Simulation summary

amorphous indium gallium zinc oxide with an atomic ratio of In:Ga:Zn = 3:2:1, O atom (of a hydroxyl; neighbours In at 2.10 Å (which has 5 O), Zn at 2.17 Å (5 O), In at 2.41 Å (4 O); H at 0.979 Å; 0.98 Å from the defect) at interstitial H (charge -1; as a hydroxyl; nearest metals Zn at 2.3 Å, In at 2.5 Å, Ga at 2.6 Å, In at 2.8 Å and In at 3.4 Å)
functional: r2SCAN ΔSCF
remark: a learned potential made the glass; it may ionize in a larger cell; metals trap two of the electrons, and in HSE06 such forms are almost never as stable as charge +1; without the cell's charged background, about 0.2 eV higher per unit of positive charge
O 1s core-level binding energy shift relative to the O average in the defect-free film: 1.11 eV

amorphous In-Ga-Zn oxide (In:Ga:Zn = 2:3:1), O atom (bonded to 2 Ga and 1 Zn; 3.98 Å from the defect) at interstitial H (charge +1; as a hydroxyl; nearest metals Ga at 2.6 Å, Zn at 2.6 Å, Ga at 2.6 Å, Ga at 2.9 Å and Ga at 3.3 Å)
functional: HSE06 on r2SCAN geometries
remark: such values missed their lab check; a learned potential made the glass
electric quadrupole coupling constant C_Q of the O-17 nucleus: -4.53 MHz

o-ZrO2 (Pca2₁, polar), (111) film at +3% biaxial strain, uniform polarization reversal with the polar and spacer layers swapping roles
functional: HSE06 on r2SCAN+rVV10 geometries
remark: another path to the same state is lower
computed electronic band gap (at the transition state): 6.07 eV

substitutional defect F_Se in an unsupported 2H-WSe2 sheet one monolayer thick
functional: HSE
remark: not checked against measurements
E_form (neutral, F2(g) and Se(s) reservoirs): -0.15 eV

the gas-phase reaction Ta(NMe2)4 → Ta(NMe2)3 + NMe2
functional: a collision-limit estimate on ωB97M-V//PBE0-D3(BJ)
remark: not checked against measurements
maximum possible log10 k∞ at 200 °C, k∞ in s⁻¹: -19.1
maximum possible log10 k∞ at 300 °C, k∞ in s⁻¹: -12.4
maximum possible log10 k∞ at 400 °C, k∞ in s⁻¹: -7.7

amorphous HfO2 with 6.7×10¹⁴ OH/cm², reaction [C2H3O2]* + Ru(tmm)(CO)3 → [C2H3O2]Ru(tmm)(CO)2* + CO (Ru(tmm)(CO)3 = tricarbonyl(trimethylenemethane)ruthenium) at a full inhibitor layer of acetic acid (bound by AcOH + OH* → C2H3O2* + H2O; 6.7 per nm²), less one molecule per cell,, 1.19 nm² cell, gas at 10 Pa
functional: transition-state theory on ωB97M-V//r2SCAN+rVV10
remark: not checked against measurements; an unconfirmed saddle; one patch of a glass that a learned potential made; with estimated vibrations
Arrhenius activation energy referenced to the adsorbed state at 250 °C: 1.61 eV
lg(k/s⁻¹) for the reaction starting from the adsorbed state, 250 °C: -2.3
base-10 logarithm of the reverse rate coefficient in s⁻¹ at 250 °C: 5.2
log10 of the reaction probability at 250 °C: -15.6

CH3CC(ads) → CH2CC(ads) + H(ads) on IrAl(110) with mixed Al/Ir termination
functional: rev-vdW-DF2
remark: not checked against measurements
surface reaction energy ΔE, each adsorbate in its own cell: 0.10 eV

an isolated pair of neutral Ag and I atoms, lowest electronic state found, head-on collision, by centre-of-mass energy
functional: scalar-relativistic CCSD(T)
remark: not checked against measurements
r_min at 1 eV: 1.973 Å
r_min at 3 eV: 1.887 Å
r_min at 10 eV: 1.712 Å
r_min at 30 eV: 1.493 Å
r_min at 100 eV: 1.228 Å

amorphous SiO2 with 4.1×10¹⁴ OH/cm², reaction O-H* + acetone → O-(acetone·H)*, 1.45 nm² cell, gas at 10 Pa
functional: transition-state theory on ωB97M-V//r2SCAN+rVV10
remark: r2SCAN+rVV10 missed its lab check on sticking probabilities; one patch of a glass that a learned potential made; the slab has a lower form
Arrhenius activation energy referenced to the adsorbed state at 250 °C: 1.49 eV
lg(k/s⁻¹) for the reaction starting from the adsorbed state, 250 °C: -2.6
base-10 logarithm of the reverse rate coefficient in s⁻¹ at 250 °C: 4.2
log10 of the forward turnover frequency in s⁻¹ at 250 °C, neglecting the reverse reaction: -5.7

loss of one H atom from adsorbed CHCHCHCHCHO to the Ir(111) surface, leaving CHCHCHCCHO* and H*
functional: RPBE//rev-vdW-DF2
remark: not checked against measurements
surface reaction energy ΔE, each adsorbate in its own cell: -0.27 eV

Mo (110), bare, inhibitor layer of diethyl disulfide (bound by Et2S2 → 2 C2H5S*), 1.54 nm² cell
functional: r2SCAN+rVV10
remark: this method missed its lab check on layers' densities and losses
stepwise reaction energy per added molecule for a coverage increase from 0 to 0.7 molecules/nm²: -5.86 eV
stepwise reaction energy per added molecule for a coverage increase from 0.7 to 1.3 molecules/nm²: -5.68 eV
stepwise reaction energy per added molecule for a coverage increase from 1.3 to 2 molecules/nm²: -5.39 eV
stepwise reaction energy per added molecule for a coverage increase from 2 to 2.6 molecules/nm²: -4.63 eV
stepwise reaction energy per added molecule for a coverage increase from 2.6 to 3.3 molecules/nm²: -3.17 eV

gaseous SiMe(OEt)3, name: triethoxy(methyl)silane
functional: ωB97M-V without VV10//ωB97X-D3(BJ)
permanent electric dipole moment: 1.35 D

amorphous phase of InGaZnO4 (270 K/ps quench), O atom (neighbours Zn at 1.91 Å (which has 4 O), Zn at 1.95 Å (3 O), Zn at 2.05 Å (4 O), In at 2.23 Å (5 O); 2.68 Å from the defect) at an O vacancy (charge 0; the missing O was bonded to 2 In, 1 Ga and 1 Zn; nearest metals Ga at 1.6 Å, In at 1.9 Å, Zn at 2.0 Å, In at 2.3 Å and In at 3.6 Å), 1 eV broadening, energy scale calibrated to ZnO's measured peak
functional: LAK with a full core hole on r2SCAN geometries
remark: such values missed their lab check; a learned potential made the glass
O K-edge absorption onset at a cross section of 0.25 Mb: 531.96 eV
centroid energy of the O K-edge absorption spectrum between 528 and 548 eV: 538.32 eV
energy position of peak 1 of 4 in the O K-edge X-ray absorption near-edge structure: 534.4 eV
O K-edge photoabsorption peak location (no. 2 of 4): 537.5 eV
energy position of peak 3 of 4 in the O K-edge absorption spectrum: 541.2 eV
photon energy of the 4th of 4 absorption maxima at the oxygen K edge: 546.4 eV

regular near-interface Si–Si bond in SiO2/Si0.75Ge0.25(001) (Si0.75Ge0.25 pseudomorphic to Si), 1.4 Å into the Si0.75Ge0.25 from interface 1, at a site bonded to 1 O + 3 Si
functional: HSE
remark: one site in one model; one charge is only metastable; this method missed its lab check
+2/0 CTL relative to the Si0.75Ge0.25 VBM: -0.84 eV
depth of the (+2/0) level below the Si0.75Ge0.25 conduction band minimum: 1.75 eV
trap energy ET − EV for the +2/0 transition, with respect to the a-SiO2 valence band: 2.90 eV
trap depth below the conduction band of amorphous SiO2, +2/0 transition: 4.57 eV

cubic diamond (carbon), Be interstitial migration, path: the lowest for long-range travel, charge +2
functional: HSE
remark: the same calculation in r2SCAN missed its lab check
minimum eigenvalue of ΔPij = Pij(saddle) − ⟨Pij(ground state)⟩, averaged over orientations, P being the elastic dipole tensor (positive for expansion): -4.5 eV
intermediate principal component of the activation elastic dipole, saddle point minus orientation-averaged ground state (positive if it expands the crystal): 7.8 eV
maximum eigenvalue of the elastic dipole difference P_saddle − ⟨Pgs⟩, with ⟨ ⟩ the average over orientations (positive = expansive): 7.8 eV

parallel-plate capacitor of wurtzite-type Al0.67Sc0.33N(0001) with both Pd(111) plates grounded, 8 cation planes thick, ordered alloy with zigzag chains of the rarer cation, fcc Pd strained to fit the film, abrupt single-domain model
functional: self-consistent HSE06 on r2SCAN+rVV10 geometries
remark: the same calculation in HSE06 missed its lab check; a hybrid is unreliable in the metal
n-type SBH (polarization away from the interface): 2.56 eV
electron barrier Φe at the interface with positive bound polarization charge: 2.27 eV
hole SBH at the interface on the tail side of the polarization vector: 1.58 eV
hole SBH at the interface on the head side of the polarization vector: 1.87 eV

Si(NH2)F2-NH2 + HF reaction in water (Si–N bond breaking, silicon nitride cluster model), 3 further explicit waters, etchant at 1 mol/L, associative path
functional: r2SCAN-D4/SMD//B3LYP-D4
remark: this method missed its lab check
ΔGRC relative to isolated reactants (T = 25 °C): 23.2 kJ mol⁻¹
first transition-state free energy with respect to infinitely separated reactants (silicon–oxygen bond formation and hydrogen transfer, 25 °C): 33.3 kJ mol⁻¹
free energy of intermediate 1 (adduct) at 25 °C with respect to the separated reactants: 2.1 kJ mol⁻¹
free energy at 25 °C of the second activated complex (2 hydrogen transfers) relative to the sum of the individual reactant free energies: 7.1 kJ mol⁻¹
relative Gibbs energy of the adduct INT2 (25 °C, separated reactants as zero): -28.1 kJ mol⁻¹
ΔG(separated reactants → TS3) at 25 °C with 2 H transfers in TS3: -29.8 kJ mol⁻¹

Al(CH3CH(CH2)CH3)I2(ads) on Al3Sc(111) terminated by a mixed Al/Sc layer
functional: optB88-vdW//rev-vdW-DF2
remark: the same calculation in rev-vdW-DF2 missed its lab check on binding energies; some starts fell apart, so it may be short-lived
harmonic free energy of adsorption at 10 Pa and 200 °C: -1.07 eV
harmonic free energy of adsorption at 10 Pa and 300 °C: -0.79 eV
harmonic free energy of adsorption at 10 Pa and 400 °C: -0.50 eV

isolated Mo adatom on W(110) with 25% Ag in the top layer
functional: r2SCAN+rVV10
remark: the added element's arrangement is assumed
nearest-neighbor W distance at the saddle point of the minimum-barrier hop: 2.31 Å
height above the topmost atom of the clean surface at the saddle point of the lowest-barrier hop: 1.70 Å
net Bader charge at the saddle point of the lowest-energy hopping path: 0.22 e
absolute Hirshfeld spin moment of the adatom at the saddle point of the easiest hop: 2.53 μB

oxygen adatom on free-standing monolayer hexagonal BN
functional: r2SCAN+rVV10
remark: not checked against measurements
binding energy of the free neutral atom to the sheet (positive if bound): 1.58 eV

GaN (F-43m), antiphase boundary on (110), after sliding sideways from the ideal structure, repeated every 30 Å
functional: HSE06 on r2SCAN geometries
remark: not checked against measurements
computed band gap reduction: 0.943 eV
VBM shift relative to the perfect crystal: 0.922 eV
conduction band offset relative to the perfect crystal (positive upward): -0.022 eV
computed bandgap of the fault-free crystal: 3.017 eV

gas-phase ligand-exchange reaction NbBr5 + SiH2Cl2 → NbBr4Cl + SiH2BrCl
functional: CCSD(T)//ωB97X-D3(BJ)
remark: not checked against measurements
enthalpy of reaction at 298 K: 7.1 kJ mol⁻¹

the gas-phase reaction Mo(EtCp)(CO)2(NO) → Mo(EtCp)(CO)2 + NO
functional: CCSD(T)//PBE0-D3(BJ)
remark: not checked against measurements; a ground state's spin is unsure
bond dissociation enthalpy (BDE) at 298 K: 349.6 kJ mol⁻¹

gas-phase dissociative electron attachment e⁻ + Co(CO)2(NO)(NCMe) → Co(CO)2(NO)⁻ + MeCN, NCMe: acetonitrile
functional: r2SCAN-D4//ωB97X-D3(BJ)
remark: not checked against measurements
0 K thermochemical threshold energy: -0.88 eV